Calculated properties

crystal	system	functional	remark	ΔBE(Al 2p3/2) vs. Al bonded to 3 C in AlMe3(g) [eV]	initial-state component of the Al 2p3/2 core-level shift (CLS) with respect to Al bonded to 3 C in the free AlMe3 molecule [eV]
hydroxylated α-Al2O3(0001) surface with 15.3 bridging OH groups per nm²	Al atom (in AlHO; bonded to O, and to 3 O of the surface) of the adsorbed product of the step (O)2AlMe* + H2O → (O)2Al(OH)* + CH4 (earlier: AlMe3 monomer binds at O-H and loses Me as CH4, then the grafted group loses Me as CH4 to another O-H), adsorbate coverage of 0.73 per nm²	r²SCAN ΔSCF on r²SCAN+rVV10 geometries	not checked against measurements; the product may have lower forms	-1.72	-1.04